Simulation summary

chlorinated ($\bar{1}$11) surface of monoclinic HfO$_2$ with terminal and bridging Cl coverages of 2.3 and 6.9 nm⁻², respectively, (cyclopentadienyl)tris(dimethylamido)hafnium adsorbed, 1.31 nm² cell; HSE06-D3(BJ)//r2SCAN+rVV10 (remark: not checked against measurements; includes the strain of a crowded layer); molecular adsorption energy (negative if bound): -0.93 eV
bare Mo(110) slab, MoF6 adsorbed on a full inhibitor layer of 3-hexyne (bound by hexyne → C6H9* + ½ H2; 3.3 per nm²), 1.54 nm² cell; rev-vdW-DF2//r2SCAN+rVV10 (remark: not checked against measurements; it binds more strongly between the inhibitors; the adsorbed precursor is ionized, so this holds only at about one per cell); molecular adsorption energy (negative if bound): -1.21 eV
bare Ru(0001), HfCl4 adsorbed on a full inhibitor layer of butylsilane (bound by SiH3(nBu) → SiC4H10* + H2; 6.3 per nm²), less one molecule per cell,, 1.57 nm² cell; rev-vdW-DF2//r2SCAN+rVV10 (remark: not checked against measurements; the reference layer relaxed to a lower form); molecular adsorption energy (negative if bound): -0.35 eV
bare W(110) slab, H2O adsorbed on a full inhibitor layer of butanethiol (bound by BuSH → C4H9S* + ½ H2; 6.1 per nm²), 1.48 nm² cell; RPBE//r2SCAN+rVV10 (remark: r2SCAN+rVV10 missed its lab check on layers' densities and losses; includes a rearrangement of the surface); molecular adsorption energy (negative if bound): 1.07 eV
a-Al$_2$O$_3$ slab with 7.2 surface OH per nm², H2 adsorbed on a full inhibitor layer of butyl(dimethylamino)dimethylsilane (bound by SiMe2(nBu)(NMe2) + H* → SiC6H15* + C2H7N; 2.7 per nm²), 1.11 nm² cell; optB88-vdW//r2SCAN+rVV10 (remark: r2SCAN+rVV10 missed its lab check on layers' densities and losses; one patch of a glass that a learned potential made; the slab has a lower form); molecular adsorption energy (negative if bound): -0.09 eV
amorphous SiO2 with 4.1 OH per nm², H2 adsorbed on a full inhibitor layer of octylphosphonic acid (bound by OctPO3H2 + OH* → PC8H18O3* + H2O; 4.1 per nm²), 1.45 nm² cell; optB88-vdW//r2SCAN+rVV10 (remark: r2SCAN+rVV10 missed its lab check on layers' densities and losses; one patch of a glass that a learned potential made; the reference surface relaxed to a lower form; the slab has a lower form); molecular adsorption energy (negative if bound): -0.09 eV
hydroxylated wurtzite ZnO(0001), with 5.6 bridging OH per nm², MoF6 adsorbed, 1.08 nm² cell; HSE06-D3(BJ)//r2SCAN+rVV10 (remark: not checked against measurements; includes a rearrangement of the surface; the polar slab has an unscreened field); molecular adsorption energy (negative if bound): -3.44 eV
bare cubic TaN(100), distorted, (dimethylamino)trimethylsilane adsorbed, 1.54 nm² cell; RPBE//r2SCAN+rVV10 (remark: not checked against measurements; a structure isn't fully relaxed; its electronic state is in doubt; the ideal slab's distortion is peculiar to this cell); molecular adsorption energy (negative if bound): 0.75 eV